Simulation summary

HSE06 hybrid DFT run on O interstitial near the interfaces of a HfO2/SiO2/Si(001) gate stack, 0.6 Å into the Si from interface 1, the upper (001) face of Si against SiO2, bonded to 2 Si at charge 0, bonded to 2 Si at charge -2 (remark: one site in one model; its rebonding leaves an atom further out short of a bond; its depth differs with its charge) finished: length of the O atom's shortest bond, to Si (charge state -1) = 1.636 Å, intrinsic atomic orbital (IAO) charge of the O atom (charge state -1) = -0.94 e, largest Hirshfeld spin of one atom, on Si (charge state -1) = 0.41 μB